Calculated properties

crystal & symmetry & system & functional & remark & result \\
\hline
olivine-type Mg$_2$SiS$_4$ & - & excess electron self-trapped as a small polaron & r2SCAN & no self-trapped carrier was found & polaron binding energy 0.00 eV \\
Rb$_2$S$_2$ & No. 189 & N-for-S substitution, site 2e at 0 0 0.32 & HSE06 & - & (+/0) thermodynamic transition level above the valence band edge 1.31 eV; (+/0) thermodynamic transition level below the conduction band edge 1.36 eV \\